Computed values

Q: What does rev-vdW-DF2 give for trigonal Ge2SbGaTe5 [#156] (+3% biaxial strain in (0001), no Poisson relaxation) (remark: doubtful)?
A: The density of states within about 0.2 eV of the Fermi energy is 0.280 states/eV per atom.

Task: estimate the PBE+D3(BJ) result for hexagonal CaIn2 [#194].
Answer: density of states within about 0.2 eV of the Fermi energy 0.168 states/eV per atom

Q: What does rev-vdW-DF2 give for ZrTe2 [P-3m1] (+2% biaxial strain in the (0001) plane)?
A: The density of states within about 0.2 eV of the Fermi energy is 0.302 states/eV per atom and the Fermi-surface average of vF is 4.673 10⁵ m/s.

Task: estimate the PBEsol result for orthorhombic Hf2TiNb2N5 [#71] (biaxial ε∥ = +0.75%, (010) plane).
Answer: density of states within about 0.2 eV of the Fermi energy 0.437 states/eV per atom, E_strained − E_unstrained 2.609 meV atom⁻¹ and average in-plane stress (σxx + σyy)/2 (tensile > 0) 5.380 GPa

Task: estimate the PBEsol result for tetragonal VO2 [#136] (same cell size and shape as SnO2).
Answer: density of states within about 0.2 eV of the Fermi energy 1.049 states/eV per atom, spin polarization P close to the Fermi level 100 % and highest spin magnetic moment among all atomic sites 1.031 μB

Task: estimate the PBEsol result for tetragonal Ce2BiAlO6 [#123] (remark: doubtful).
Answer: density of states within about 0.2 eV of the Fermi energy 2.184 states/eV per atom

Task: estimate the vdW-DF result for orthorhombic Ti2TaNi2PdGe3 [#38] (biaxial ε∥ = +0.75%, (001) plane) (remark: doubtful: the average over energy may be far from the value at the Fermi level itself, and can even change the other way).
Answer: density of states within about 0.2 eV of the Fermi energy 0.604 states/eV per atom

Q: What does LDA give for orthorhombic TaMo4 [#69]?
A: The density of states within about 0.2 eV of the Fermi energy is 0.534 states/eV per atom.

Q: What does PBE give for tetragonal BaRu2SnO6 [#123] (at p = 8 GPa) (remark: doubtful: the k-mesh, or the interpolation on it, may be too coarse)?
A: The density of states within about 0.2 eV of the Fermi energy is 0.721 states/eV per atom.

Task: estimate the PBE result for rhombohedral TaWC2 [#166] (uniaxial strain ∥ [1-100]: +0.8%).
Answer: density of states within about 0.2 eV of the Fermi energy 0.370 states/eV per atom, Fermi-surface average of vF 7.471 10⁵ m/s, E_strained − E_unstrained 1.070 meV atom⁻¹ and longitudinal stress in uniaxial tension (+) or compression (−) 3.732 GPa

Task: estimate the LAK result for HfTaSe4 [P2/m] (-1.2% biaxial strain in the (100) plane).
Answer: density of states within about 0.2 eV of the Fermi energy 0.303 states/eV per atom

Task: estimate the LDA result for monoclinic Zr2WMoN4 [#8] (biaxial ε∥ = +1%, (001) plane).
Answer: density of states within about 0.2 eV of the Fermi energy 0.310 states/eV per atom